DFT results

optB88-vdW run on hafnium germanate(100) surface (Cmmm), 13.1 Å slab finished: calculated VBM–CBM gap = 1.10 eV
DFT (r2SCAN) run on Ta2NbP3(10-10) surface (P-62m), 19.7 Å slab finished: vacuum work function = 4.28 eV
DFT (r2SCAN) run on MoCoAl10 (R-3) finished: average DOS within approximately ±0.4 eV of the Fermi level = 0.454 states/eV per atom
RPBE run on ordered Al0.5In1.5O3 (R3) (remark: doubtful: it includes the strain energy of another functional's geometry) finished: ΔH_mix relative to In2O3 (R-3c) and Al2O3 (R-3c) = 44.75 meV/atom
LAK run on tantalum pentoxide (Cmmm) finished: calculated VBM–CBM gap = 2.83 eV [lab value: Ta2O5 (phase not stated): band gap 4.0 eV (n-type)]
SCAN run on Al2GaP2As(11-20) surface (P3m1), 3.9 Å slab finished: ionization potential = 6.06 eV
LAK run on cubic niobium carbide finished: average DOS within approximately ±0.4 eV of the Fermi level = 0.351 states/eV per atom
PET-MAD-S 1.6 (machine-learned potential) run on AgCuAl(11-20) surface (P3m1), 5.6 Å slab finished: γ_surf = 1.19 J/m2